- ScAs3Se4Te2 (No. 8): r2SCAN+rVV10 (remark: doubtful: it includes the strain energy of another functional's geometry) E_f -0.47 eV/atom
- LiNb3O8 (C2/c): r2SCAN meta-GGA E_f -2.86 eV/atom
- K2MgH4 (I4/mmm): PET-OMat-S+D3(BJ) (machine-learned potential) E_f -0.33 eV/atom
- Hf2ZnNi3Al2 (No. 115): HSE06 hybrid DFT E_f -0.54 eV/atom
- V2W3C5 (No. 38): DFT (PBEsol) E_f -0.19 eV/atom
- As3PTe6 (No. 6): r2SCAN+D3(BJ) E_f 0.06 eV/atom
- ZrNb3CN3 (No. 38): HSE06 hybrid DFT (remark: doubtful: it includes the strain energy of another functional's geometry) E_f -1.16 eV/atom
- InAl2PAs2 (Immm): DFT (PBEsol) E_f -0.18 eV/atom